Calculations on tetragonal BaCrNiAs2 in I-4m2 with DFT (PBEsol) yield a calculated VBM–CBM gap of 0.00 eV.
With vdW-DF-cx, we obtain for monoclinic Hf6TaNbAl4 in C2/m (remark: doubtful: it includes the strain energy of another functional's geometry) a ΔHf of -0.27 eV atom⁻¹.
Calculations on SrCaTi2N4 in P4mm with DFT (PBEsol) (remark: doubtful) yield an electron band mass of 0.22 m_e.
With rVV10, we obtain for monoclinic Sn3PbF4Br4 in Cm a volume of 26.3 Å3/atom.